Calculated properties

Crystal & Space group & Functional & Remark & ΔE$_{mix}$ vs. Fm$\bar{3}$m SrO and Fm$\bar{3}$m CaO [meV atom⁻¹] \\
\hline
Sr3CaO4 & Pm-3m & rSCAN & doubtful: it includes the strain energy of another functional's geometry & 39.03 \\